Computed values

[optB88-vdW//r²SCAN+rVV10] non-crystalline SiO2 with 4.1 surface OH groups per square nanometer, MoOF4 adsorbed on a full inhibitor layer of (dimethylamino)trimethylsilane (bound by SiMe3(NMe2) + H* → SiC3H9* + C2H7N; 2.8 per nm²), 1.45 nm² surface unit cell (remark: not checked against measurements; one patch of a glass that a learned potential made; the slab has a lower form): E_ads of the molecule (negative = bound) = -0.58 eV